Within r2SCAN+rVV10, baddeleyite-type HfO2 (111) covered by CoAl (110) is found to have an equilibrium interfacial distance d0 of 1.55 Å. Pt(111) on Bi2O3(010) (bismite structure) was studied in r2SCAN+rVV10, where its equilibrium interfacial distance d0 equals 2.16 Å. Within r2SCAN with hybrid band edges, a-Nd0.7Al0.3O1.5 on a 4H-SiC substrate (remark: a learned potential made the glass; 4f levels left out) is found to have a barrier height for holes going from 4H-SiC to Nd0.7Al0.3O1.5 of 1.93 eV. cubic RbF (100) grown on cubic Si (100), fit 2 was studied in r2SCAN+rVV10, where its minimum interfacial distance equals 1.71 Å and its interface dipole potential equals -2.46 eV. Within r2SCAN+rVV10 with HSE06 band edges, P-3m1 Sm2O2S(01-11) on R-3m LaCuO2(01-12) (remark: 4f levels left out) is found to have a barrier height for holes going from Sm2O2S to LaCuO2 of 0.211 eV and a barrier height for electrons going from LaCuO2 to Sm2O2S of 0.327 eV. cubic PrMg2 (110) grown on cubic CdS (110) was studied in r2SCAN+rVV10 (remark: this method failed a lab check: work of separation), where its work per unit area to separate the interface into two free surfaces equals 1.80 J/m2. Within r2SCAN+rVV10 with HSE06 band edges, Fm-3m HfO2(111) on P-3m1 Mg3Nb6O11(10-10), fit 2 is found to have a barrier height for holes going from HfO2 to Mg3Nb6O11 of -3.63 eV and a barrier height for electrons going from Mg3Nb6O11 to HfO2 of 0.619 eV. orthorhombic RuP2 (101) grown on orthorhombic Pb2OClF (010) was studied in r2SCAN+rVV10, where its work per unit area to separate the interface into two free surfaces equals 0.672 J/m2, its minimum interfacial distance equals 2.50 Å and its interface dipole potential equals 0.109 eV.